Computed values

## Cd3ZnS4 in Cm, ε_[100] = +1.2%, uniaxial
optB88-vdW results
hole effective mass (harmonic mean over directions): 0.352 mₑ
E(ε) − E(0): 0.587 meV per atom
σ_uniaxial (tensile > 0): 0.630 GPa

## Ti2Ni2AlP in R3m
LDA results
CBM effective mass: 0.78 mₑ

## NaMoSO in R3m
r²SCAN+D3(BJ)-ATM results
DOS within ~0.2 eV of EF: 0.388 states/eV per atom
mean Fermi speed: 4.722 10⁵ m/s

## bismuth telluride, isolated sheet
HSE06+D3(BJ) results
electron affinity: 4.1 eV

## Zr2TiPtSi4 in Pm, +2% biaxial strain in the (100) plane
PBE results
DOS within ~0.2 eV of EF: 0.537 states/eV per atom
E(ε) − E(0): 6.566 meV per atom
average in-plane stress (tensile positive): 2.857 GPa

## GeSi3O8 in Immm, (001) in-plane biaxial strain of +1.5%
PBEsol results
lowest q = 0 optical phonon frequency ν_opt (minus sign if imaginary): 211.3 cm⁻¹
orientationally averaged electronic relative permittivity εr,∞: 3.730
polarization-averaged long-wavelength refractive index: 1.931

## InBN2 in R3m
PBE results
computed direct band gap: 0.857 eV

## SiGe5N8 in Pm, (010) in-plane biaxial strain of -0.75%
LDA results
computed Eg: 2.8 eV

## NbTiN2 in P4/mmm, (100) in-plane biaxial strain of +2%
PBEsol results
V/N: 10 A^3/atom

## ReSTe in P-6m2
TPSS results
remark: doubtful: it includes the strain energy of another functional's geometry
E_form: 0.0 eV per atom

## Zn4SeSTe2 in P2/m
MACE-MPA-0 (machine-learned potential) results
bulk modulus B: 61 GPa

## Li4AgInSn2 in R-3m, +1.5% [11-20] uniaxial strain, lateral dimensions fixed
PET-OMat-S (machine-learned potential) results
E(ε) − E(0): 0.897 meV per atom
σ_uniaxial (tensile > 0): 1.020 GPa

## Ta2NbWRu4 in P4mm, at 8 GPa
PBEsol results
V/N: 15 A^3/atom

## TiWN2 in P3m1
PBEsol results
lattice constant a: 3.028 Å
lattice constant c: 5.863 Å
mass density: 9.264 g/cc
average nearest-neighbor distance: 1.934 Å

## Ta3VO10 in Amm2
PBEsol results
remark: doubtful
hole effective mass (harmonic mean over directions): 3.993 mₑ

## Pb2ZrGeO6 in Amm2, (100) in-plane biaxial strain of -1.2%
revPBE results
E(ε) − E(0): 1.200 meV per atom
average in-plane stress (tensile positive): -1.149 GPa